DFT results

SnGd2H2 (I4/mmm) was studied in r²SCAN, where its volume equals 17.7 Å³ per atom.